[DFT (r2SCAN)] europium ruthenium oxide Eu5Ru2O12 (C2/m), recoil-free γ-ray resonance absorption by europium-151: mean isomer shift against EuF3 = 1.3 mm/s